| compound | space group | system | method | a [Å] | lattice parameter b [Å] | c lattice constant [Å] | ρ [g cm⁻³] | avg. NN distance rNN [Å] | smallest first-neighbour distance of carbon [Å] |
|---|---|---|---|---|---|---|---|---|---|
| Zr2TiVC4 | Pmmm, #47 | +2% axial strain in the [100] direction | DFT (PBE) | 3.257 | 4.465 | 6.360 | 5.912 | 2.233 | 2.232 |